DFT results

## CH₄ adsorption complex on hydroxylated m-HfO₂(-111) (2.3 terminal OH/nm², 2.3 bridging OH/nm², 2.3 H₂O/nm²), 0.76 intact molecules per nm²
r²SCAN+rVV10 results
net Bader charge on the adsorbate: 0.00 e
vacuum level shift on adsorption: -0.09 eV

## orthorhombic GeSe, Ti atom occupying a Ge lattice site (TiGe)
hybrid DFT (HSE06) results
remark: a further charge may be stable; this method missed its lab check
highest stable charge: 1 e

## elementary step AlH₂Br* + * → AlHBr* + H* on W(110)
RPBE//rev-vdW-DF2 results
remark: this method puts whole depositions too far uphill
reaction energy (each species adsorbed separately): -0.19 eV

## β-Si3N4 (P63/m), Ga on Si's site, in its lowest form at each charge
DD-r²SCAN results
remark: not checked against measurements
lowest principal value of the elastic dipole (positive if it expands the crystal) (charge -1, Fermi level at the valence band top): 8.8 eV
middle principal value of the elastic dipole (positive if it expands the crystal) (charge -1, Fermi level at the valence band top): 11.6 eV
highest principal value of the elastic dipole (positive if it expands the crystal) (charge -1, Fermi level at the valence band top): 12.6 eV

## third activated complex of the reaction in which H₃PO₄ splits the silicon–oxygen bond of SiF₃-OSi(OH)₂F (a cluster mimicking SiO₂) in aqueous solution, 3 further explicit waters, etchant at 1 mol/L, associative path; at this point: H transfer
ωB97M-V/SMD//B3LYP-D4 results
Si-O Wiberg bond order (bond to the leaving group): 0.43
intrinsic atomic orbital charge on the central Si: 1.97 e
intrinsic atomic orbital charge on the leaving O: -0.91 e

## the gas-phase dissociative electron attachment e⁻ + Ge(OH)(hfac) → Ge(OH)⁻ + hfac, hfac: hexafluoroacetylacetonato
B2GP-PLYP-D3(BJ)//ωB97X-D3(BJ) results
remark: not checked against measurements
thermochemical threshold energy at 0 K: 3.88 eV

## Ru(0001), with a quarter layer of O in hcp hollows (2×2), surface Ru atom (bonded to O and 9 Ru, and to Cl of the adsorbate; 1.1 Å below the adsorbate-free surface's top heavy atom; one of 2 alike) beside intact adsorbed MoOCl4, coverage 0.99 per nm²
r²SCAN+rVV10 results
remark: at best metastable, as a reacted form is lower
bond length Ru-O: 2.03 Å
shortest bond length Ru-Ru: 2.58 Å
longest bond length Ru-Ru: 2.85 Å
bond length Ru-Cl (to the adsorbate): 2.45 Å

## rutile SnO₂ (P4₂/mnm), Ni interstitial defect (Niᵢ), at the chemical-potential limit giving the lowest formation energy, Δμ(Ni) = 0 eV (elemental reference)
r²SCAN with HSE06 band edges results
remark: a lower state may be missing; not checked against measurements
formation energy with Fermi level at valence band top (charge +2): -3.43 eV
formation energy with Fermi level in mid gap: -0.58 eV

## aqueous Ti-O scission with HF₂⁻ as the etching species (TiF₃-OTi(OH)₃ cluster for TiO₂), 3 additional explicit waters, etchant concentration 1 mol/L, via initial coordination of the entering group to the metal
LC-ωPBE-D3(BJ)/SMD//B3LYP-D4 results
remark: this method missed its lab check; includes the metal's uptake of water; the metal may hold too few waters; forms with a further bridge, which can be much lower, were left out
Gibbs energy of the third intermediate relative to the separated reactants (with the bond whole and a new group other than water on the metal, 25 °C): -63.6 kJ/mol
Gibbs energy of the fourth transition state relative to the separated reactants (Ti-O breaks, 25 °C): -23.6 kJ/mol
Gibbs energy of the product complex relative to the separated reactants (25 °C): -59.8 kJ/mol

## Be1 Pd3 (Cmcm), at the r2SCAN equilibrium geometry, lattice constants ordered a < c < b
r²SCAN + SOC + Boltzmann transport with a constant mean free path results
remark: the same calculation in r2SCAN missed its lab check
ordinary weak-field Hall coefficient at 295 K (negative if electron-like) (field along a): -1.62 ×10⁻¹⁰ m³/C
ordinary weak-field Hall coefficient at 295 K (negative if electron-like) (field along b): -2.04 ×10⁻¹⁰ m³/C
ordinary weak-field Hall coefficient at 295 K (negative if electron-like) (field along c): -1.39 ×10⁻¹⁰ m³/C
ordinary weak-field Hall coefficient at 295 K (negative if electron-like) (averaged over directions): -1.68 ×10⁻¹⁰ m³/C

## atomic H adsorbed on hydroxylated wurtzite ZnO(10-10), with 3.0 terminal OH, 3.0 bridging OH and 3.0 H2O per nm², 0.75 adsorbates per nm²
r²SCAN+rVV10 results
remark: a self-trapped state could be lower; the gap nearly closes, so it's sensitive to the cell and method
shortest bond from adsorbate H to surface O: 0.97 Å

## host In-O bond close to the interface of an amorphous Al₂O₃ film on amorphous In₃GaZn₂O₈, 3.3 Å into the amorphous In3GaZn2O8 from interface 2, total charge 0, reaction: In-O + H2O → In-OH + H-O
DFT (r2SCAN) results
remark: one path at one site in one model; an end point may not be fully relaxed; not checked against measurements
forward barrier: 0.37 eV
reverse barrier: 0.71 eV
reaction energy (final less initial state): -0.33 eV

## clean Ru(0001) vs. a-Si₃N₄ bearing 4.3 NH₂/nm² and 4.3 NH/nm², initial uptake of (diisopropylamino)silane after the inhibitor (dimethylamino)trimethylsilane (100 Pa; a full layer wherever it stays), precursor pressure at the surface 10 Pa
transition-state theory on rev-vdW-DF2//r²SCAN+rVV10 (no better than guessing on published processes) results
remark: this method missed its lab check on sticking probabilities; first steps on ideal surfaces, not a film's selectivity; one patch of a glass that a learned potential made; the slab has a lower form; this approach missed its lab check on selectivity; uptake on Ru(0001) may be too high; uptake on Si3N4 may be too low
log10 of the uptake rate on Ru(0001) over that on Si3N4 (150 °C): 13.3
log10 of the uptake rate on Ru(0001) over that on Si3N4 (250 °C): 12.0
log10 of the uptake rate on Ru(0001) over that on Si3N4 (350 °C): 11.1

## C-type Sc₂O₃, Mo atom occupying a Sc lattice site (MoSc), substitutional site 8a, coordination number 6 with O ligands, mean bond length at the site 2.12 Å
hybrid DFT (HSE06) results
emission width at 300 K (electron capture at charge +2): 0.71 eV

## non-crystalline In–Ga–Zn oxide with [In]:[Ga]:[Zn] = 4:2:3, O atom (bonded to 2 In and 2 Zn; 3.21 Å from the defect) at an O vacancy (charge 0; the missing O was bonded to 2 In, 1 Ga and 1 Zn; nearest metals In at 1.7 Å, Zn at 1.9 Å, In at 2.5 Å, Ga at 2.6 Å and Zn at 3.5 Å)
DFT (r2SCAN) results
remark: such values missed their lab check; a learned potential made the glass; it may ionize in a larger cell
quadrupole coupling C_Q of ¹⁷O: -3.14 MHz
field-gradient asymmetry η: 0.81

## B4 Os3 Sc1 (Cmcm), at the r2SCAN equilibrium geometry, lattice constants ordered a < c < b
DFT (r2SCAN) results
mean Fermi velocity: 4.21 ×10⁵ m/s